First-principles data

We ran HISS on oxygen vacancy near the a-SiO₂/a-InGaZnO₄ interface (model 2) (at a depth of 0.5 Å in amorphous SiO₂ from interface 2, with 1 Si and 2 Zn nearest neighbors) (remark: one site in one model; includes a wider rearrangement of the stack; not converged with the cell's size; the same calculation in HSE06 missed its lab check) and found that its transition level above valence band of amorphous InGaZnO4 (+2/0) is 3.26 eV.